We ran r2SCAN on lithium potassium tungstate [I-4, tetragonal] (remark: doubtful) and found that its orientationally averaged effective hole mass (harmonic average) is 5.526 m₀.
We ran PBEsol on silver aluminum diselenide [Pna21, orthorhombic] and found that its orientationally averaged effective hole mass (harmonic average) is 0.382 m₀.
We ran r2SCAN+D3(BJ) on C12H8AgN5O3 [C2, monoclinic] and found that its orientationally averaged effective hole mass (harmonic average) is 4.003 m₀.
When BaMgPH [P4/nmm, tetragonal] is calculated with SCAN+rVV10, the orientationally averaged effective hole mass (harmonic average) is 0.756 m₀.
When C9H4Cl3IO [P-1] (at 6 GPa) is calculated with rVV10, the orientationally averaged effective hole mass (harmonic average) is 2.050 m₀.
We ran WC on GeSc2Te4 [I-4, tetragonal] (keeping the GeIn2Te4 lattice) and found that its orientationally averaged effective hole mass (harmonic average) is 0.738 m₀.
We ran PBEsol on orthorhombic tridymite (silicon dioxide) [C2221, orthorhombic] (remark: doubtful) and found that its orientationally averaged effective hole mass (harmonic average) is 2.381 m₀.
We ran rev-vdW-DF2 on As2S2Se [R-3m, rhombohedral] (keeping the Sc2S2Se lattice) and found that its orientationally averaged effective hole mass (harmonic average) is 0.465 m₀, its arithmetic mean of the Voigt and Reuss shear moduli is 23.49 GPa, its Hill Young's modulus EH is 56.15 GPa, its elastic stiffness constant C11 is 99.27 GPa and its elastic stiffness constant C12 is 25.50 GPa.
When Ca3Sc2O6 [I4/mmm, tetragonal] is calculated with mBJ, the orientationally averaged effective hole mass (harmonic average) is 1.436 m₀.
When tungsten thiotetrachloride [P-1, triclinic] is calculated with rev-vdW-DF2 (remark: doubtful), the orientationally averaged effective hole mass (harmonic average) is 3.040 m₀.
When KGaSnS4 [I-4, tetragonal] is calculated with vdW-DF-cx, the orientationally averaged effective hole mass (harmonic average) is 1.221 m₀.
When CaMgGe2P4 [I-4] (on the lattice of CaMgSi2P4) is calculated with PBEsol, the orientationally averaged effective hole mass (harmonic average) is 0.469 m₀.